Hf2WIrO8 (space group Cmm2), neutral Hf vacancy (site 2 of 2), 24-atom cell, from the pure elements by AM05 (remark: doubtful: it includes the strain energy of another functional's geometry) => formation energy E$_{f}$ 7.6 eV
Ni$_{3}$GeSe$_{4}$ (space group No. 121), neutral Se antisite on the Ge site (Se$_{\mathrm{Ge}}$), 32-atom cell, from the pure elements by MACE-MPA-0 (machine-learned potential) => formation energy E$_{f}$ 1.3 eV
GeSi9C2 (space group Pmm2), neutral Si vacancy (site 9 of 9), 48-atom cell, from the pure elements by MACE-MPA-0 (machine-learned potential) (remark: doubtful: it relaxed to a cell whose proportions differ from the given one's by over 8%) => formation energy E$_{f}$ 0.2 eV
Cd$_{3}$ZnSSe$_{3}$ (space group No. 6), neutral Se vacancy (V$_{\mathrm{Se}}$) (site 1 of 3), 32-atom cell, from the pure elements by GGA-PBEsol => formation energy E$_{f}$ 2.2 eV
Bi$_{2}$Sb$_{2}$S$_{3}$Se$_{3}$, neutral S antisite on the Bi site (S$_{\mathrm{Bi}}$) (3-fold site) in a sheet, 30-atom cell, from the pure elements by SevenNet-l3i5 (machine-learned potential) => formation energy E$_{f}$ 1.3 eV
Sr4Ca3Au2 (space group C2/m), neutral N interstitial, 27-atom cell, from the pure elements by PET-OMat-S (machine-learned potential) => formation energy E$_{f}$ -1.5 eV
Si2Se, neutral Si-on-Se antisite in a sheet, 24-atom cell, Se-rich by optPBE-vdW (remark: doubtful: it includes the strain energy of another functional's geometry) => formation energy E$_{f}$ 2.0 eV
CaIrGa$_{3}$ (space group No. 107), neutral Ca antisite on the Ga site (Ca$_{\mathrm{Ga}}$) (8-fold site), 25-atom cell, from the pure elements by GGA-PBEsol => formation energy E$_{f}$ 0.8 eV